- manganese iron boride Mn<sub>2</sub>FeB<sub>2</sub> in P4/mbm: r2SCAN meta-GGA energy of formation -0.34 eV/atom
- lithium beryllium gallium arsenide LiBeGa<sub>4</sub>As<sub>5</sub> in I-4: HSE06 hybrid DFT calculated least direct gap 1.74 eV, calculated band gap with spin-orbit coupling 1.65 eV
- K-Mg-Bi compound KMgBi in Pnma: r2SCAN meta-GGA volume 31.9 Å³/atom
- NaCaGd<sub>3</sub>Bi<sub>2</sub>Te<sub>2</sub>O<sub>13</sub> in C2/m: r2SCAN meta-GGA energy of formation -2.29 eV/atom
- calcium gadolinium yttrium nitride CaGd<sub>3</sub>Y<sub>4</sub>N<sub>8</sub> in I4/mmm, neutral N-site vacancy, N-rich: r2SCAN meta-GGA defect formation energy 0.54 eV
- GeSb<sub>4</sub>Se<sub>7</sub> in C2/m: a learned potential, on slabs that it relaxed and DFT didn't mean surface energy of the equilibrium shape, from slabs that a learned potential relaxed and DFT didn't 0.34 J/m², share of the equilibrium shape on its main form of face, from slabs that a learned potential relaxed and DFT didn't 29 %, flatness of the equilibrium shape, from slabs that a learned potential relaxed and DFT didn't 1.31, elongation of the equilibrium shape, from slabs that a learned potential relaxed and DFT didn't 1.01, sphericity of the equilibrium shape, from slabs that a learned potential relaxed and DFT didn't 0.93
- CsIO3 in R3m: r2SCAN meta-GGA energy of formation -1.02 eV/atom; vs experiment: CsIO3 (phase not stated): formation enthalpy = -526.3 kJ/mol (298 K)
- thiospinel Ni<sub>2</sub>CoS<sub>4</sub> in Fd-3m: r2SCAN meta-GGA net moment 0.10 μB/atom